Computed values

When Pb5S3Se2 (Immm) is calculated with HSE06 (remark: doubtful), the hole mass (harmonic mean over directions) is 0.123 m_e.
When BiAgLi2F6 (R3) is calculated with r2SCAN (remark: doubtful), the hole mass (harmonic mean over directions) is 6.302 m_e.
We ran PBEsol on MnScCsCl6 (P312) (remark: doubtful) and found that its hole mass (harmonic mean over directions) is 5.016 m_e.
When CaGe2Br6 (R-3m) is calculated with r²SCAN+rVV10, the hole mass (harmonic mean over directions) is 1.999 m_e.
We ran HSE06 on InGeO3 (P-31m) and found that its hole mass (harmonic mean over directions) is 0.791 m_e, its shear modulus (Hill average) is 49.54 GPa, its Young's modulus (Hill average) is 130.3 GPa, its elastic constant C11 is 228.4 GPa, its elastic constant C12 is 91.79 GPa and its elastic constant C13 is 72.22 GPa.
We ran HSE06 on AgHg2GaS4 (I-42m) and found that its hole mass (harmonic mean over directions) is 0.399 m_e.
We ran PBEsol on PbMgCs2Cl6 (Fm-3m) and found that its hole mass (harmonic mean over directions) is 1.431 m_e, its shear modulus (Hill average) is 13.61 GPa, its Young's modulus (Hill average) is 35.47 GPa, its elastic constant C11 is 60.62 GPa and its elastic constant C12 is 14.73 GPa.
When Ca4SnN4 (P-1) is calculated with PBEsol (remark: doubtful), the hole mass (harmonic mean over directions) is 2.897 m_e.
We ran r2SCAN on Hf2GeSiO8 (Cmm2) and found that its hole mass (harmonic mean over directions) is 2.021 m_e.
We ran rVV10 on GaAsSe4 (P-42c) and found that its hole mass (harmonic mean over directions) is 0.578 m_e, its shear modulus (Hill average) is 6.00 GPa, its Young's modulus (Hill average) is 16.19 GPa, its elastic constant C11 is 46.78 GPa and its elastic constant C12 is 1.19 GPa.
When PbZn2SiSbP3 (P1) is calculated with TASK (remark: doubtful: the gap is so narrow that the bands may be inverted), the hole mass (harmonic mean over directions) is 0.168 m_e.
We ran r2SCAN on Cd6S2Se3Te (P3m1) and found that its hole mass (harmonic mean over directions) is 0.321 m_e.
We ran r²SCAN-L on NbTaAu5AgS8 (P-4m2) and found that its hole mass (harmonic mean over directions) is 0.589 m_e and its energy of mixing from Ag6TaNbS8 and Au6TaNbS8 in the P-4m2 structure is 1.869 meV/atom.
We ran r²SCAN+SOC on InTlYCsI6 (R3) and found that its hole mass (harmonic mean over directions) is 0.888 m_e and its energy of mixing from CsYTl2I6 and CsYIn2I6 in the R3 structure is -1.008 meV/atom.
We ran r2SCAN on CaCsBr2Cl (Cmmm) (remark: doubtful) and found that its hole mass (harmonic mean over directions) is 1.361 m_e.
When CuAu-ordered AlGaN2 (at 16 GPa) is calculated with LDA, the hole mass (harmonic mean over directions) is 0.582 m_e.
We ran PBEsol on Al3GaPSb3 (Cm) and found that its hole mass (harmonic mean over directions) is 0.162 m_e, its shear modulus (Hill average) is 32.53 GPa, its Young's modulus (Hill average) is 82.45 GPa, its Poisson's ratio (Hill average) is 0.267 and its Vickers hardness (empirical estimate) is 4.912 GPa.
We ran r²SCAN+D4 on Zn3CdO4 (P-4m2) and found that its hole mass (harmonic mean over directions) is 0.390 m_e.
When PbSnBaO3 (Cc) is calculated with r2SCAN, the hole mass (harmonic mean over directions) is 0.878 m_e, the highest zone-centre vibration of the computed cell is 590.8 cm⁻¹ and the energy of mixing from BaSn2O3 and BaPb2O3 in the C2/c structure is -10.73 meV/atom.
When Rb2ScInI4Br2 (P-1) is calculated with PBEsol (remark: doubtful), the hole mass (harmonic mean over directions) is 0.710 m_e.
We ran r²SCAN+D4 on Al3GaSbAs3 (Pmm2) (remark: doubtful) and found that its hole mass (harmonic mean over directions) is 0.328 m_e.
When AlY2InN4 (I-4) is calculated with PBEsol (remark: doubtful), the hole mass (harmonic mean over directions) is 1.992 m_e.
We ran r2SCAN on lead thiosilicate (P21/m) (remark: doubtful: two programs disagree under PBEsol) and found that its hole mass (harmonic mean over directions) is 0.674 m_e.
We ran MS-B86bl on CsNaSeO4 (I-4) (remark: doubtful) and found that its hole mass (harmonic mean over directions) is 8.018 m_e.
When Cd6S4TeSe (Cm) is calculated with r²SCAN-L, the hole mass (harmonic mean over directions) is 0.362 m_e and the energy of mixing from Cd3S2Se and Cd3S2Te in the Cmc21 structure is 3.226 meV/atom.
We ran r2SCAN on ZnSn2HgS4 (C2/m) and found that its hole mass (harmonic mean over directions) is 0.339 m_e.
We ran r²SCAN+D3(BJ) on Cs3H2F (Immm) (remark: doubtful) and found that its hole mass (harmonic mean over directions) is 1.200 m_e.
We ran r2SCAN on Hg2CdMgTe4 (I-42m) and found that its hole mass (harmonic mean over directions) is 0.164 m_e.
We ran PBEsol on CuBiO2 (P63/mmc) and found that its hole mass (harmonic mean over directions) is 1.526 m_e and its median energy of the optical transitions is 4.597 eV.
When Zn3HgTeS3 (Cm) is calculated with r2SCAN (remark: doubtful), the hole mass (harmonic mean over directions) is 0.310 m_e.
When Al3P2As (P3m1) is calculated with PBEsol+SOC, the hole mass (harmonic mean over directions) is 0.323 m_e.
We ran r2SCAN on Li2KRbSe2 (P4mm) (remark: doubtful) and found that its hole mass (harmonic mean over directions) is 1.006 m_e.